- Hf3Ti2CN4 [R3m]: PBEsol (remark: doubtful: it includes the strain energy of another functional's geometry) formation energy -1.95 eV per atom